Computed values

formula  symmetry  theory  remark  bulk modulus B [GPa]
AuAgSb  F-43m, #216  PET-MAD-S 1.6 (machine-learned potential)  -  81
AlPSe3  R3, #146  PET-OMAD-S+D3(BJ) (machine-learned potential)  -  42
ScHfIr2  Immm, #71  MACE-MPA-0 (machine-learned potential)  doubtful: it relaxed to a cell whose proportions differ from the given one's by over 8%  171
CsBrF  I4/mmm, #139  PET-MAD-S 1.6 (machine-learned potential)  -  20
ScZn2Ga  P4/mmm, #123  HSE12s  -  79
Ti4Pt5Zn  P4/mmm, #123  SevenNet-l3i5 (machine-learned potential)  -  161
SnPbSb2O4Cl2  Amm2, #38  MACE-MPA-0 (machine-learned potential)  -  42
Sn2Ni4SeS5  Cm  DFT-r2SCAN  -  63
RbAg2Cl3  Immm, #71  MACE-MPA-0+D3(BJ) (machine-learned potential)  -  25
Ba3Cu4Sb4  C2/m  PET-MAD-S 1.6 (machine-learned potential)  -  50
Sc3GaO  Pmmm  SevenNet-l3i5 (machine-learned potential)  -  86
CaSb2F12  C2, #5  SevenNet-l3i5+D3(BJ) (machine-learned potential)  -  14